{"compound": "near-interfacial In-site Mg in a heterostructure of amorphous Al₂O₃ on bixbyite-phase In₂O₃(001)", "system": "3.8 Å past interface 1 into the bixbyite In₂O₃", "method": "r2SCAN meta-GGA", "remark": "one site in one model; shallow levels aren't counted", "stable charge with the Fermi level at the VBM of bixbyite In2O3 [e]": 1, "stable charge with the Fermi level at the CBM of bixbyite In2O3 [e]": -1}